DFT results

We ran r²SCAN on the 99Ru Mössbauer spectrum of NbRuRhZn (F-43m) and found that its Ru isomer shift relative to Ru metal is -0.33 mm/s and its quadrupolar coupling constant at the Ru nucleus is 0.00 mm/s. When the 99Ru Mössbauer spectrum of YRuCuSi2 (I-4m2) is calculated with r²SCAN, the Ru isomer shift relative to Ru metal is -0.30 mm/s, the quadrupolar coupling constant at the Ru nucleus is -0.44 mm/s, the principal EFG component Vzz at the Ru site is -5.72 ×10²¹ V/m² and the EFG asymmetry (Ru) is 0.00. When the 99Ru Mössbauer spectrum of RuPdZnGa (Pmmm) is calculated with r²SCAN, the Ru isomer shift relative to Ru metal is -0.66 mm/s, the quadrupolar coupling constant at the Ru nucleus is 0.21 mm/s, the principal EFG component Vzz at the Ru site is 2.75 ×10²¹ V/m² and the EFG asymmetry (Ru) is 0.98. We ran r²SCAN on the 99Ru Mössbauer effect in RuNi8 (I4/mmm, no. 139) and found that its Ru isomer shift relative to Ru metal is -0.02 mm/s, its quadrupolar coupling constant at the Ru nucleus is -0.05 mm/s, its principal EFG component Vzz at the Ru site is -0.65 ×10²¹ V/m² and its EFG asymmetry (Ru) is 0.00. We ran r²SCAN on the 99Ru Mössbauer effect in GaIn2RuBa (P4/mmm, no. 123) and found that its Ru isomer shift relative to Ru metal is -0.40 mm/s and its quadrupolar coupling constant at the Ru nucleus is -0.03 mm/s. We ran r²SCAN on the 99Ru Mössbauer effect in Pt5Rh4Ru (P4/mmm, no. 123) and found that its Ru isomer shift relative to Ru metal is -0.26 mm/s, its quadrupolar coupling constant at the Ru nucleus is -0.06 mm/s, its principal EFG component Vzz at the Ru site is -0.77 ×10²¹ V/m² and its EFG asymmetry (Ru) is 0.00. When the 99Ru Mössbauer effect in RuO2F2 (P41212, no. 92) is calculated with r²SCAN, the Ru isomer shift relative to Ru metal is 0.33 mm/s, the quadrupolar coupling constant at the Ru nucleus is -0.17 mm/s, the principal EFG component Vzz at the Ru site is -2.19 ×10²¹ V/m² and the EFG asymmetry (Ru) is 0.61. When the 99Ru Mössbauer effect in Zn2RuY8 (C2/m, no. 12) is calculated with r²SCAN, the Ru isomer shift relative to Ru metal is 0.09 mm/s, the quadrupolar coupling constant at the Ru nucleus is -0.43 mm/s, the principal EFG component Vzz at the Ru site is -5.57 ×10²¹ V/m² and the EFG asymmetry (Ru) is 0.86. When the 99Ru Mössbauer effect in RuAsP (Pmn21, no. 31) is calculated with r²SCAN, the Ru isomer shift relative to Ru metal is -0.32 mm/s, the quadrupolar coupling constant at the Ru nucleus is 1.20 mm/s, the principal EFG component Vzz at the Ru site is 15.5 ×10²¹ V/m² and the EFG asymmetry (Ru) is 0.85. When the 99Ru Mössbauer spectrum of MgNbRuGa (F-43m) is calculated with r²SCAN, the Ru isomer shift relative to Ru metal is -0.18 mm/s and the quadrupolar coupling constant at the Ru nucleus is 0.00 mm/s. We ran r2SCAN+rVV10 on the 99Ru Mössbauer effect in RuMn2Te6 (P-31m, no. 162) and found that its Ru isomer shift relative to Ru metal is -0.58 mm/s, its quadrupolar coupling constant at the Ru nucleus is 0.05 mm/s, its principal EFG component Vzz at the Ru site is 0.68 ×10²¹ V/m² and its EFG asymmetry (Ru) is 0.00. We ran r²SCAN on the 99Ru Mössbauer effect in RuNb6Ta (I4/mmm, no. 139) and found that its Ru isomer shift relative to Ru metal is 0.04 mm/s, its quadrupolar coupling constant at the Ru nucleus is 0.12 mm/s, its principal EFG component Vzz at the Ru site is 1.59 ×10²¹ V/m² and its EFG asymmetry (Ru) is 0.00.